Calculated properties

[r2SCAN+rVV10] NbBe₃ in No. 166: magnetic moment per atom = 0.00 μB/atom